Computed values

zinc-blende SiGe(110), film thickness: 9.9 Å, termination: H | PBE | centre-to-centre vertical distance between the film's highest and lowest atoms other than hydrogen 7.867 Å | minimum interatomic distance excluding H atoms 2.409 Å